Simulation summary

Formula; Space group; System; observed; Theory; Remark; Result
Nb; Im-3m; Cu on Nb's site at the top of the slip by 1/2[1-11] on (110); -; PBEsol on r2SCAN geometries; not checked against measurements; ΔE_seg (site adjacent to the fault plane, nearest position, negative = segregation favored) -0.002 eV
β-Si3N4(0001) with 6.0 NH2 and 6.0 NH per nm²; -; "band of the symmetric N-H stretch of NH2 bonded to Si (one mode per cell) at the reacting site before the step N-MoF5* + NH3 → N-MoF4(NH2)* + HF (earlier: MoF6 binds at N-H and loses F as HF; one surface proton had also moved), 1.5 nm² cell"; -; rev-vdW-DF2; -; bond length averaged over the stretching bonds 1.021 Å
low-density amorphous InGaZnO4 (4.75 g/cm³); -; "O atom (bonded to 3 In and 1 Zn; 3.77 Å from the defect) at interstitial H (charge -1; as H on metal; nearest metals In at 1.9 Å, In at 2.1 Å, In at 2.8 Å, In at 2.8 Å and Zn at 2.9 Å)"; -; r²SCAN; "not checked against measurements; a learned potential made the glass; the structure isn't a minimum in HSE06; usually not the lowest form at this charge; without the cell's charged background, about 0.2 eV higher per unit of positive charge; with the core hole its sign may differ"; "O 1s BE shift (initial state only) vs. mean O BE of the defect-free film 0.32 eV; O 1s binding energy shift in the initial-state approximation, relative to the same atom without the defect -0.28 eV"
amorphous ternary oxide containing indium and gallium in a mole ratio of 3 to 1; -; "In atom (bonded to 6 O; 3.02 Å from the defect) at interstitial H (charge -1; as H on metal; nearest metals Ga at 1.5 Å, Ga at 3.0 Å, In at 3.0 Å, Ga at 3.1 Å and Ga at 3.2 Å)"; -; LAK on r2SCAN geometries; "such values missed their lab check, which had only other elements; a learned potential made the glass; usually not the lowest form at this charge"; indium-115 quadrupolar coupling C_Q -213 MHz
cubic titanium nitride; Fm-3m; hydrogen atoms randomly occupying nitrogen lattice sites, concentration 24% on the nitrogen sublattice, 12.0 per 100 sites overall; -; r2SCAN on PBEsol geometries; -; g(E_F), electronic density of states per atom at the Fermi level 0.40 states/(eV atom)
gaseous tris(diethylamido)gallium (Ga(NEt2)3); -; "C atom (bonded to 3 H and C; one of 6 alike), single molecule in vacuum"; -; PBEsol ΔSCF on r2SCAN+rVV10 geometries; its lab check passed, but lacked some of these elements; "C 1s binding energy (referenced to the vacuum level, calibrated to one measured line) 290.08 eV; C 1s XPS peak shift in binding energy, referenced to C with 4 bonded H neighbours in CH4 vapour -0.76 eV"
a free-standing (100) film of 6 cation layers cut from antipolar orthorhombic (Pbca) ZrO2; -; indexed on a 10.1 × 5.3 × 5.1 Å cell, with 2 NH3 taken up on each face per 27 Å² cell; -; r2SCAN+rVV10; "not checked against measurements; sensitive to the arrangement of H; the k-mesh can miss a band edge"; two-surface average ionization energy (IE) 4.65 eV
CH3C(CH)NCCH* → CH3C(C)NCCH* + H* on Co/Si-terminated CoSi(100); -; -; -; rev-vdW-DF2; this method missed its lab check; activation barrier relative to the adsorbed reactant 1.28 eV
wz-Al0.67Sc0.33N with Ge and compensating vacancies on 12.5% and 4.17% of the cation lattice sites, respectively; -; fully relaxed, single Al24Sc16Ge6N48 SQS; -; LDA; -; open-circuit longitudinal sound velocity along the c axis 8.03 km s⁻¹
HCl_ads + O_ads → OH_ads + Cl_ads on silicon-terminated IrSi(011) (indexed with b < a < c); -; -; -; RPBE//rev-vdW-DF2; -; activation energy relative to the separately adsorbed reactants 0.10 eV
(101)-oriented α-cristobalite SiO2 with a single-silanol surface concentration of 4.9 × 10¹⁴ cm⁻²; -; "N atom (in a molecule with no bond to the surface; bonded to 2 C and Si; accepting an H bond from O) of intact adsorbed SiMe3(NMe2), θ = 0.61 nm⁻²"; -; r2SCAN on r2SCAN+rVV10 geometries; -; "initial-state Bader charge of N (no core hole) -1.50 e; q_Bader(N) with the core hole (hole charge included) -1.32 e; number of electrons gained by the adsorbate on core-hole formation from Bader analysis, which overestimates the charge transfer 0.11"
three-step thermal ALD of PtSi (Pt(PF3)4/SiHCl3/H2) on the Si termination of PtSi(011) (axis convention b < a < c); -; doses: 10 Pa for 2 s then 100 Pa for 10 s then 100 Pa for 10 s, with 5 s purges; -; a mean-field microkinetic model on r2SCAN+rVV10//rev-vdW-DF2 (worse than guessing on published processes); "this model missed its lab check; growth from the precursor alone may be false; saturation is unsure, as dense layers rebuild the surface; unlimited, CVD-like growth from an endless supply of gas, off the film's composition, with solid Pt5P2 favoured"; "net areal density of Pt atoms added per cycle at 400 °C 5.1 atoms/nm²; net areal density of Si atoms added per cycle at 400 °C 0.011 atoms/nm²"
monoclinic hafnium oxide; P2_1/c; substitutional fluorine impurity at the oxygen site (F_O), 4e site, 3 Hf + 1 O neighbors, mean distance 2.19 Å; -; DD-RSH-CAM; "a charge may not be stable; this method missed its lab check"; "(+1/0) thermodynamic transition level above the valence band edge 6.28 eV; (+1/0) thermodynamic transition level below the conduction band edge 0.50 eV; (0/-1) thermodynamic transition level above the valence band edge 6.38 eV; (0/-1) thermodynamic transition level below the conduction band edge 0.40 eV"
an extra Ge atom in amorphous SiO2; -; mean over cells' lowest sites; -; r2SCAN+rVV10 on r2SCAN geometries; "not checked against measurements; a learned potential made the glass; charge or spin leaves the guest in some cells; inside a band"; (+3/+2) thermodynamic transition level above the valence band edge -1.39 eV
two-atom system of uncharged Sn and Ir in free space; -; lowest electronic state obtained, classical binary collision, repulsive part of the potential only, energy in the centre-of-mass frame; -; scalar-relativistic MP2; not checked against measurements; "momentum-transfer cross section at 100 eV 5.58 Å²; momentum-transfer cross section at 300 eV 3.71 Å²"
fcc Rh(111) with 8.0 F atoms per nm², deposited at random and annealed; -; mean of 2 samples, 100 Å² surface cell; -; r2SCAN + Boltzmann transport; this method missed its lab check; "non-specularity 1 − p of electron scattering (0 if specular) 0.915; excess resistivity × film thickness per surface, thick-film limit 4.74 μΩ cm nm"
amorphous Al2O3 with 7.2 OH/nm²; -; reaction O-H* + Ru(chd)(CO)3 → O-Ru(CO)3(chd·H)* (Ru(chd)(CO)3 = tricarbonyl(1,3-cyclohexadiene)ruthenium), cell footprint 1.11 nm²; -; r2SCAN+rVV10; "one patch of a glass that a learned potential made; the slab has a lower form"; "H–C bond length of the newly formed bond in the product 1.08 Å; Ru–O bond length of the newly formed bond in the product 2.17 Å"
a free-standing (011) film of 8 cation layers cut from monoclinic (P21/c) Hf0.5Zr0.5O2; -; Hf and Zr in alternate planes, with 1 H2O taken up on each face per 38 Å² cell; -; one-shot HSE06 on r2SCAN+rVV10 orbitals and geometries; the same calculation in r2SCAN+rVV10 missed its lab check; "E_surf (mean of both faces, relative to the crystal and free H2O at 0 K) 0.63 J m⁻²; [E(slab + n H2O) − E(bare slab) − n E(H2O)]/n -2.147 eV"
H_i defect in amorphous Ga-Zn oxide, cation ratio Ga:Zn = 5:1; -; N = 174 atoms, sample 3; -; HISS + transition-state theory with r2SCAN prefactors; "a learned potential made the glass; the activation energy is too high, to judge by measurements"; "log10(D [cm²/s]) (q = +1, T = 100 °C) -20.7; log10(D [cm²/s]) (q = +1, T = 200 °C) -16.6; log10(D [cm²/s]) (q = +1, T = 300 °C) -14.0; log10(D [cm²/s]) (q = +1, T = 400 °C) -12.1"
gas-phase reaction Ir(acac)(CO)2 → Ir(acac)(CO) + CO; -; acac: acetylacetonato; -; PBE0-D3(BJ); not checked against measurements; "reaction enthalpy for bond cleavage at 298 K 302.5 kJ/mol; reaction entropy at 298 K and 1 bar 164 J/(mol K)"
Σ7(321)[-111] symmetric tilt GB of CsCl-type RuAl with Al replacing Ru; -; 1.0 solutes per nm² of boundary; -; r²SCAN; -; "d_min(Al-Al) 2.55 Å; min. Al-Ru interatomic distance, d_min 2.59 Å; q_Bader(Al solute) 1.25 e; Δδ_n (normal expansion, relative to clean GB) 0.02 Å"
gas-phase ligand exchange Ir(acac)(CO)2 + AlCl3 → IrCl(CO)2 + Al(acac)Cl2; -; acac: acetylacetonate; -; PBE0-D3(BJ)//ωB97X-D3(BJ); not checked against measurements; enthalpy change from reactants to products at 298 K -53.8 kJ/mol
Al(CH3)I2 adsorbed on Al/Sc-terminated Al3Sc(111); -; -; -; rev-vdW-DF2; -; "d_min(Al_ads-Al_surf) 2.65 Å; d_min(Al–Sc), adsorbate Al to surface Sc 3.11 Å; d_min(I–Sc), adsorbate I to surface Sc 3.01 Å; d_min(I–Al), adsorbate I to surface Al 3.20 Å; d(Al–C) in the adsorbate 1.97 Å; d(C–H) in the adsorbate 1.10 Å"
the gas-phase dissociative ionization e⁻ + TaO2I → TaOI + O⁺ + 2 e⁻; -; -; -; r2SCAN-D4//ωB97X-D3(BJ); "not checked against measurements; a ground state's spin is unsure"; thermodynamic threshold (T = 0 K) 20.77 eV
MgZnO2; Pmc21; Hf on Zn's site, an ordered alloy, with the pure elements as reservoirs; -; rev-vdW-DF2 with HSE06 band edges; not checked against measurements; "formation energy with the Fermi level at midgap -4.85 eV; favoured charge state with the Fermi energy at the middle of the band gap 2 e"
dissociative electron attachment to gas-phase WF3 yielding F⁻ and WF2; -; -; -; r2SCAN-D4//ωB97X-D3(BJ); "not checked against measurements; a ground state's spin is unsure"; thermodynamic threshold (T = 0 K) 2.46 eV
otherwise clean Si(001)-(2×1) with rebonded SB step edges; -; reaction H* + H* → H2(g) (recombinative desorption) at the two atoms of the upper terrace's last dimer (Si-H and Ge-H), cell cross-section 4.73 nm² parallel to the surface; -; RPBE//r2SCAN+rVV10; "r2SCAN+rVV10 missed its lab check on barriers; the steps were kept buckled, though a level form with spins is lower in some methods"; forward activation energy 1.97 eV
a Si vacancy near the interface of SiO2 on Si(001) (model 3); -; 8.8 Å into the Si from interface 2, at a site bonded to 4 Si; -; HISS; "one site in one model; a nearby site is lower; a lower state of another sort isn't counted; the defect moves or rebonds away from this site; the carrier is trapped on other atoms nearby; the same calculation in HSE06 missed its lab check"; effective correlation energy U for defect charge q = -1 0.53 eV
fluorite-type lutetium dihydride; -; -; a = 5.033 Å (fluorite type); RPBE; -; length of lattice vector a 5.066 Å
hafnon (hafnium silicate); -; substitutional chlorine impurity at the oxygen site (Cl_O); -; DD-RSH-CAM; this method missed its lab check; "maximum stable charge state 1 e; lowest thermodynamically stable charge state -1 e"
an isolated pair of neutral He and Os atoms; -; lowest electronic state found; -; scalar-relativistic r2SCAN; -; "HOMO level at 0.8 Å separation -6.25 eV; HOMO level at 0.9 Å separation -6.09 eV; HOMO level at 1 Å separation -5.94 eV; HOMO level at 1.1 Å separation -5.80 eV; HOMO level at 1.2 Å separation -5.69 eV; HOMO level at 1.3 Å separation -4.88 eV"
w-GaN:Sc with Sc at 8.33% of cation sites; -; film orientation (0001), -3% biaxial strain, single quasi-random Ga44Sc4N48 supercell, lowest unconstrained path located for switching 48 formula units; -; r2SCAN+rVV10; not checked against measurements; barrier height for polarization switching 123.2 meV per formula unit